DFT results

orthorhombic LiNiPdO4 (Imma) | r2SCAN+U | shortest Ni–O bond length 1.91 Å | shortest Li–O bond length 1.93 Å | shortest Pd–O bond length 2.00 Å
CoNi2 (I4/mmm) | DFT (r2SCAN) | nearest-neighbour spacing d(Co–Co) 2.45 Å | nearest-neighbour spacing d(Ni–Ni) 2.45 Å
tetragonal PdAg4Au4 (I4/mmm) | DFT (r2SCAN) | nearest-neighbour spacing d(Ag–Ag) 2.84 Å | shortest Pd–Au bond length 2.84 Å
orthorhombic NbV5Fe6 (Cmmm) | DFT (r2SCAN) | shortest V–Fe bond length 2.52 Å | shortest Nb–Fe bond length 2.60 Å
hexagonal Ca3CuIn3Si2 (P-62m) | DFT (r2SCAN) | shortest In–Si bond length 2.80 Å | shortest Cu–In bond length 2.84 Å | shortest Ca–Cu bond length 3.02 Å
LiP (P212121) | DFT (r2SCAN) | nearest-neighbour spacing d(P–P) 2.21 Å | shortest Li–P bond length 2.56 Å
Mg2Pd3As (R-3m) | DFT (r2SCAN) | shortest Pd–As bond length 2.49 Å | shortest Mg–Pd bond length 2.85 Å
orthorhombic Sr2Ag5Zn4 (Fmmm) | DFT (r2SCAN) | shortest Ag–Zn bond length 2.59 Å | shortest Sr–Zn bond length 3.32 Å